Formula & System & Functional & Remark & Result \\
\hline
isolated neutral B–Pb atom pair & lowest state identified, spin-unrestricted SCF & scalar-relativistic r²SCAN & - & N↑ − N↓ at 1.8 Å separation 3; N↑ − N↓ at 2 Å separation 3 \\
an isolated pair of neutral N and Bi atoms & lowest electronic state found, spin-unrestricted & scalar-relativistic r²SCAN & - & N↑ − N↓ at 0.5 Å separation 2; N↑ − N↓ at 0.6 Å separation 2; N↑ − N↓ at 0.7 Å separation 2; N↑ − N↓ at 0.8 Å separation 2; N↑ − N↓ at 0.9 Å separation 2; N↑ − N↓ at 1 Å separation 2 \\
isolated neutral Nb–Pd atom pair & lowest state identified, spin-unrestricted SCF & scalar-relativistic r²SCAN & - & N↑ − N↓ at 1.4 Å separation 3; N↑ − N↓ at 1.5 Å separation 3; N↑ − N↓ at 1.6 Å separation 3; N↑ − N↓ at 1.8 Å separation 3; N↑ − N↓ at 2 Å separation 3; N↑ − N↓ at 2.2 Å separation 3 \\
isolated neutral O–La atom pair & lowest state identified, spin-unrestricted SCF & scalar-relativistic r²SCAN & the basis may hold a barely bound electron too tightly & N↑ − N↓ at 0.35 Å separation 1 \\
isolated neutral Co–Kr atom pair & lowest state identified, spin-unrestricted SCF & scalar-relativistic r²SCAN & - & N↑ − N↓ at 1.2 Å separation 1; N↑ − N↓ at 1.3 Å separation 1; N↑ − N↓ at 1.4 Å separation 1; N↑ − N↓ at 1.5 Å separation 1; N↑ − N↓ at 1.6 Å separation 1; N↑ − N↓ at 2 Å separation 3 \\
isolated neutral Sc–W atom pair & lowest state identified, spin-unrestricted SCF & scalar-relativistic r²SCAN & spin-contaminated, so the true ground state's may differ & N↑ − N↓ at 1.6 Å separation 1; N↑ − N↓ at 2 Å separation 3 \\
isolated neutral Zr–Mo atom pair & lowest state identified, spin-unrestricted SCF & scalar-relativistic PBE0 & unlike r2SCAN's & N↑ − N↓ at 0.4 Å separation 2 \\
isolated neutral Si–Se atom pair & lowest state identified, spin-unrestricted SCF & scalar-relativistic r²SCAN & - & N↑ − N↓ at 1.8 Å separation 0.00; N↑ − N↓ at 2 Å separation 0.00 \\